We ran r2SCAN on Ba2LaPtO6 (Fm-3m) and found that its magnetization M is 0.10 Bohr magnetons per atom.